Within optPBE-vdW, InAl$_{2}$B$_{2}$N$_{5}$ (space group Imm2, orthorhombic) is found to have an elastic-constant Debye temperature T$_{D}$ of 817.3 K.